DFT results

According to LDA, Cu2AlInSe4 in I-4 has a formation energy referenced to the I-42d phases of CuInSe2 and CuAlSe2 of 4.407 meV per atom.